| formula | space group | case | theory | remark | result |
|---|---|---|---|---|---|
| InAuNiSn | P3m1 | neutral In-on-Ni antisite (next to 2 Au, 3 In and 3 Sn), 36-atom cell | r²SCAN | - | mean radial shift ⟨Δr⟩ of the defect's first neighbours (negative if inward) 0.208 Å; largest displacement of a host atom 0.254 Å |
| (100) Ni$_{3}$CuAl$_{2}$ surface | Cmmm | 3.5 Å thick film | LDA | doubtful: it includes the strain energy of another functional's geometry | surface energy 2.62 J/m^2 |